Calculated properties

B3LYP gives Cd11Pd(CN2)12 (space group C2/m) a formation energy of 0.13 eV per atom.